DFT results

DFT (PBE) predicts that HfO4Ti [P2_1/m, monoclinic] has a theoretical band gap of 3.19 eV. Experiment gives HfO4Ti (orthorhombic, Pbcn) an optical gap of 3.42 eV (film, annealed, indirect allowed transition, XPS Hf:Ti 0.38:0.62, optical absorption). AM05 gives As2B5P3 [R3m, rhombohedral] (under uniaxial strain of -1.5% in the [0001] direction) a theoretical band gap of 1.01 eV. AM05 predicts that anatase-type O2Sn has a theoretical band gap of 1.48 eV. As measured, O2Sn (rutile, P42/mnm) has a band gap of 3.7 eV (0 K). PBE0@PBE gives Ba3AsSb [Pm-3m] a theoretical band gap of 1.26 eV. HSE06@PBE predicts that a sheet of In5GaSe6 (+1.2% biaxial strain in its plane) has a theoretical band gap of 1.90 eV. HSE06@PBE gives a sheet of WMoSe4 (+1.5% biaxial strain in its plane) a theoretical band gap of 1.99 eV. DFT (PBEsol) predicts that LiZn2O3 [C2/c] (-0.8% uniaxial strain along [010]) has a theoretical band gap of 0.00 eV. rev-vdW-DF2 predicts that CsCl-type PbSe has a theoretical band gap of 0.00 eV. As measured, PbSe (Fm-3m) has a band gap of 0.28 eV (direct). HSE06@PBE predicts that AsMg6Sb3 [R-3m, rhombohedral] has a theoretical band gap of 0.74 eV. optB88-vdW gives 3R-WS2 [R3m] a theoretical band gap of 0.89 eV. In experiments on WS2 (R3m), the optical gap is 2.07 eV (3R). HSE06@PBE gives S3SeSn2 [P3m1, trigonal] a theoretical band gap of 0.91 eV. GW (G0W0 from PBE) gives AlAsInP [R3m, rhombohedral] a theoretical band gap of 1.30 eV. HSE06@PBE gives Ca3CdO4 [Cmmm, orthorhombic] (under uniaxial strain of -1% in the [100] direction) a theoretical band gap of 4.27 eV. MS2 gives Sr2HfRuO6 [C2/m] (+3% biaxial strain in the (001) plane) a theoretical band gap of 0.00 eV. PBE+D3(BJ) gives Li2HN [R3m] a theoretical band gap of 2.87 eV. r2SCAN meta-GGA gives AlO3Sc [R3c, rhombohedral] (under uniaxial strain of +1% in the [1-100] direction) a theoretical band gap of 5.22 eV. HSE06 hybrid DFT predicts that MgO3Si [R3c, rhombohedral] has a theoretical band gap of 7.41 eV. Experimentally, MgO3Si (enstatite, Pbca) has a band gap of 8.8 eV (300 K, normal-incidence specular reflectance). r2SCAN+rVV10 gives Bi3Sb3Se4Te5 [Cm, monoclinic] a theoretical band gap of 0.18 eV. PBE0 predicts that AlBN2 [P-6m2, hexagonal] has a theoretical band gap of 4.31 eV. HSE06 hybrid DFT predicts that CdHgS2 [P-4m2, tetragonal] ((001) in-plane biaxial strain of -1.5%) has a theoretical band gap of 0.91 eV. HSE06 hybrid DFT gives InB3O6 [C2] (on the lattice of BiB3O6) a theoretical band gap of 3.51 eV. DFT-LDA predicts that CuInNi [P3m1, trigonal] has a theoretical band gap of 0.00 eV. DFT-LDA predicts that Ba7CaO24Zr8 [Pm-3m, cubic] has a theoretical band gap of 2.98 eV. DFT (PBEsol) gives WNb6 [Fmmm] a theoretical band gap of 0.00 eV.